Simulation summary

DFT (r2SCAN) run on VB2/6H-SiC (0001) interface finished: interface energy = 1.36 J m-2
DFT (r2SCAN) run on TiH2/AlGaN2 (0001) interface finished: interface energy = -0.94 J m-2